SevenNet-l3i5 (machine-learned potential) run on LaGeSi (I-4m2), (1 0 0) surface, film thickness 8.6 Å finished: surface energy = 0.67 J/m2
GGA-PBEsol run on barium cobalt arsenide (BaCo2As2) (I4/mmm) finished: density of states within about 0.2 eV of the Fermi level = 0.884 states/eV per atom, spin polarisation near the Fermi level = 26.66 %, largest spin moment on one atom = 0.317 μB
r²SCAN run on Cd3Hg3STe5 (Cm), neutral Te vacancy (site 3 of 5), 36-atom cell finished: computed widest gap near the Fermi level = 0.654 eV, computed gap between filled and empty levels = 0.654 eV
GGA-PBEsol run on Co-Cu compound CoCu (P2/m), (0 0 1) surface, film thickness 6.1 Å finished: mean distance to the nearest neighbour = 2.408 Å, distance between the film's outermost nuclei = 4.160 Å, shortest distance between two atoms = 2.370 Å